| Formula | System | Method | Remark | Weakening of adsorption relative to the clean surface (positive if weaker) [eV] |
|---|---|---|---|---|
| Co(acac)3 adsorbed on Co/Si-terminated CoSi(100) precovered with 1.3 acac per nm² | 1.56 nm² cell, acac: acetylacetonate | rev-vdW-DF2 | this method missed its lab check on clean surfaces; it binds differently on the clean surface | 1.24 |
| Rh(acac)(CO)2 adsorbed on Rh(211) precovered with 7.3 CO per nm² | 1.78 nm² cell, acac: acetylacetonate | rev-vdW-DF2 | this method missed its lab check on clean surfaces; an adsorbed state may be short-lived; it binds differently on the clean surface | 1.77 |
| Al(N(CH3)2)3 adsorbed on Al/Ni-terminated NiAl(110) precovered with 3.0 (EtCp) per nm² | 1.64 nm² cell | optB88-vdW//rev-vdW-DF2 | the same calculation in rev-vdW-DF2 missed its lab check on clean surfaces; it may split as it lands; it binds differently on the clean surface | 1.44 |
| Ru(CH3NC(CH3)NCH2)(Me-amd)(CO)2 adsorbed on Ru(0001) precovered with 12.6 Si per nm² | 1.59 nm² cell, Me-amd: N,N'-dimethylacetamidinate | RPBE//rev-vdW-DF2 | the same calculation in rev-vdW-DF2 missed its lab check on clean surfaces; the surface itself rearranges; the layer rearranges into a higher form than its reference, and a lower one may exist; an adsorbed state may be short-lived; the layer has a lower arrangement that the search missed; the search may have missed a lower arrangement of the layer; the clean surface was searched harder than the layer; it binds differently on the clean surface | 1.12 |
| CH₂CH₂OH(ads) on Mo(110) with an initial acetylacetonate coverage of 2.3 per nm² | 1.75 nm² cell, acac: acetylacetonate | rev-vdW-DF2 | this method missed its lab check on clean surfaces; the layer has a lower arrangement that the search missed; the clean surface was searched harder than the layer; the clean surface's cell may differ in width | 0.38 |
| SiH₃Cl on Ni/Si-terminated NiSi(111) + 1.9 Me-amd/nm² precoverage | 1.54 nm² cell, Me-amd: N,N'-dimethylacetamidinate | RPBE//rev-vdW-DF2 | the same calculation in rev-vdW-DF2 missed its lab check on clean surfaces; an adsorbed state may be short-lived; the search may have missed a lower arrangement of the layer; the clean surface's cell may differ in width | -0.21 |
| CHOH adsorbed on Ir(111) precovered with 1.9 acac per nm² | 1.61 nm² cell, acac: acetylacetonate | RPBE//rev-vdW-DF2 | the same calculation in rev-vdW-DF2 missed its lab check on clean surfaces; the clean surface's cell may differ in width | 0.24 |
| Al(CH3CH(CH2)CH3)3 adsorbed on Al/Sc-terminated Al3Sc(111) precovered with 6.9 Br per nm² | 2.03 nm² cell | optB88-vdW//rev-vdW-DF2 | the same calculation in rev-vdW-DF2 missed its lab check on clean surfaces; it binds differently on the clean surface | 0.61 |